MVS gives ZrTi2N3 (I4/mmm, tetragonal) (-2.25% [110] uniaxial strain, lateral dimensions fixed) a density of electronic states g(E) within roughly 0.2 eV on either side of the Fermi level of 0.367 states/eV per atom.